Simulation summary

Within HSE06 hybrid DFT, rhombohedral BaSiF6 in R-3m, #166 is found to have a computed energy gap of 10.16 eV. Mg2SnGe(SO4)6 in R3 was studied in r2SCANh, where its computed energy gap equals 4.93 eV. The (123) surface of tetragonal AuBe8Ge7As16 in I-4, #82 was studied in r2SCAN meta-GGA, where its surface energy σ equals 0.98 J/m². Within the study of doping limits (r2SCAN+rVV10, against HSE06's band edges), tetragonal AgIn2AsTe2 in I-4m2, #119 is found to have an n-type doping limit below the conduction band minimum of -0.112 eV and a VBM-referenced Fermi energy at the hole-doping limit of 0.03 eV. monoclinic Li3PaSe4 in P2/c, #13 was studied in an optimally tuned hybrid with spin-orbit coupling, where its computed energy gap equals 2.65 eV. Mg2In2Te5 in P-3m1 was studied in r2SCAN meta-GGA, where its G equals 12 GPa and its Young's modulus E equals 31 GPa. Within r2SCAN+rVV10, monoclinic BiSn16(BF4)7F28 in Cm, #8 (non-spin-polarized) is found to have a volume per atom of 15.4 Å³ per atom. C on N's site in MgB9N in R-3m was studied in the study of a defect (r2SCAN, along one configuration coordinate), where its defect Huang-Rhys factor S equals 4.5 and its acceptor emission bandwidth at RT equals 0.46 eV. Al4SbAs3 in P-43m was studied in GGA-PBEsol, where its total magnetic moment per atom equals 0.00 μB/atom. monoclinic CaBi2O4 in C2/m, #12 was studied in r2SCAN+rVV10, where its G equals 32 GPa and its Young's modulus E equals 81 GPa. Within r2SCAN+U+rVV10, the (110) surface of tetragonal NbMo2O6 in P42nm, #102 is found to have a valence band maximum below the vacuum level of 5.54 eV. The (10-10) surface of hexagonal CdTi3N2 in P63/mmc, #194 was studied in DFT-LDA, where its surface energy σ equals 2.03 J/m².